Relaxed structures from a DFT study of an ordered monolayer of the phosphonic acid C6H7O3P (R-PO(OH)2 → RPO3H* + H*, R = phenyl, H* on a surface anion) on bare α-Al2O3(0001)

They can include metastable forms, forms that only their symmetry keeps from distorting, and reference structures, such as a clean host or a free molecule. Many lattices were held, and may come from another functional. Learned potentials proposed many of the starting structures, and made any amorphous part.

A slab (24 Al, 12 C, 14 H, 42 O and 2 P atoms), relaxed in rev-vdW-DF2 with the first 15 atoms held:
94
Lattice="1.7966 12.4468 0 -4.4914 1.5559 0 0 0 36" pbc="T T F"
Al -4.49 1.556 1
Al -0.897 4.668 1
Al -1.796 9.335 1
O -1.574 0.59 1.137
O -3.192 2.625 1.137
O -0.621 3.009 1.137
O -2.472 5.258 1.137
O 0.401 5.737 1.137
O -1.519 7.677 1.137
O 1.121 8.369 1.137
O -0.498 10.404 1.137
O -2.417 12.344 1.137
Al -3.592 4.149 2.002
Al 0.001 7.261 2.002
Al -0.897 11.929 2.002
Al -1.799 2.075 2.295
Al -2.693 6.746 2.302
Al 0.9 9.85 2.308
O -0.227 1.627 3.291
O -2.197 3.665 3.294
O -3.884 5.6 3.291
O -1.109 6.289 3.296
O -3.083 8.336 3.309
O -0.27 8.714 3.3
O -2.01 10.955 3.311
O 0.493 11.449 3.294
O -1.184 13.381 3.301
Al -0.905 4.67 4.178
Al -1.772 9.337 4.219
Al 1.783 12.444 4.155
Al -3.609 4.159 4.622
Al 0.028 7.258 4.635
Al -0.913 11.921 4.663
O -1.391 0.496 5.517
O -3.413 2.531 5.473
O -0.624 3.22 5.523
O -2.303 5.154 5.47
O 0.233 5.588 5.506
O -1.488 7.911 5.479
O -3.169 9.808 5.534
O -0.672 10.301 5.536
O -2.461 12.554 5.496
Al -1.857 2.108 6.423
Al -2.627 6.785 6.364
Al 0.891 9.802 6.488
Al -4.48 1.554 6.712
Al -0.944 4.638 6.78
Al -1.797 9.38 6.895
O -2.959 1.14 7.58
O -2.062 3.532 7.635
O -1.325 6.203 7.558
O -0.355 1.582 7.723
O -2.982 8.177 7.669
O -0.267 8.885 7.725
O -2.156 10.953 7.732
O 0.576 11.372 7.711
O 0.554 4.108 7.872
Al -0.058 7.222 8.189
H -0.999 1.406 8.455
H -3.625 6.371 8.477
H 1.057 10.995 8.506
Al -1.042 12.122 8.534
Al -3.362 4.014 8.669
O -2.333 12.669 9.816
O -0.25 6.565 9.944
O 0.203 12.665 9.9
O -2.491 5.142 9.962
O -3.785 2.836 10.055
P 1.662 12.464 10.384
H -3.287 7.683 10.505
P -1.607 6.179 10.628
O -2.337 7.562 10.818
H -1.922 11.884 12.112
H -2.798 4.119 12.231
C 1.686 12.297 12.173
C -1.206 5.586 12.271
H -0.982 1.802 12.542
H 0.438 6.964 12.606
C -2.003 4.575 12.829
C -2.299 12.682 12.756
C -0.581 0.888 12.991
C -0.18 6.17 13.03
C -1.774 4.156 14.14
C -2.262 12.551 14.145
C 0.062 5.724 14.329
C -0.543 0.751 14.378
H -2.413 3.381 14.571
H -1.85 11.643 14.592
C -0.738 4.722 14.885
H 0.879 6.16 14.908
H -0.913 1.559 15.012
C -2.731 13.585 14.956
H -0.547 4.379 15.905
H -2.701 13.484 16.044
